Computed values

r2SCAN run on In2GaBAs4 (Pmm2) finished: cell parameter a = 3.965 Å, unit cell dimension b = 7.947 Å, c-axis length = 5.814 Å